Computed values

Task: estimate the DFT-r2SCAN result for BaLaPd4GeSi3 (P4/mmm, #123).
Answer: density 7.17 g/cm³, energy above competing phases 45 meV/atom, cohesive energy 4.83 eV/atom and states at Fermi level 0.54 per eV per atom

Task: estimate the DFT-r2SCAN result for LaDy5Al6O18 (Pmc21).
Answer: shear modulus 126 GPa and Young's modulus 314 GPa

Task: estimate the DFT-r2SCAN result for a (01-12) slab of Sr4Ga6O12(O2) (R3, #146).
Answer: surface energy 1.06 J/m2

Q: What does DFT-r2SCAN give for lithium iridate (P-1, #2)?
A: The density is 7.91 g/cm³, the energy above competing phases is -5 meV/atom and the cohesive energy is 4.69 eV/atom.

Task: estimate the DFT-r2SCAN result for Mg10AlSi8AsP20 (I-4, #82).
Answer: density 2.34 g/cm³, energy above competing phases 35 meV/atom and cohesive energy 3.72 eV/atom

Q: What does DFT-r2SCAN give for NaBS2 (I-42d)?
A: The theoretical least direct gap is 3.42 eV.

Q: What does DFT-r2SCAN give for Ni2VPb (I4/mmm)?
A: The shear modulus is 23 GPa and the Young's modulus is 64 GPa.

Q: What does DFT-r2SCAN give for Li2Cu2Mg2PH4Cl9 (P1)?
A: The energy of formation is -1.24 eV/atom.

Q: What does DFT-r2SCAN give for Zn6SnO8 (Fm-3m, #225)?
A: The bulk modulus is 159 GPa.

Q: What does r2SCANh give for Cs2CuNbTe4 (Fddd, #70)?
A: The net moment is 0.00 μB/atom.

Task: estimate the an estimate of Ce³⁺'s light (r2SCAN+U ΔSCF and a learned potential's force constants, scaled to measurement) result for La3Si6N11 (P4bm, #100).
Answer: estimated energy of Ce³⁺'s 5d-4f emission 2.37 eV

Task: estimate the DFT-r2SCAN result for Li2Pt3B (P4332).
Answer: energy of formation -0.60 eV/atom